{"compound": "Sr2TiRuO6", "space_group": "Fm-3m", "method": "SevenNet-0 (machine-learned potential)", "formation energy [eV per atom]": -2.50}
{"compound": "AlB2-type titanium diboride", "space_group": "P6/mmm", "system": "La substitutional on Ti (LaTi), 1/8 substitution", "method": "r²SCAN", "density of states within about 0.4 eV of the Fermi level [states/eV per atom]": 0.165}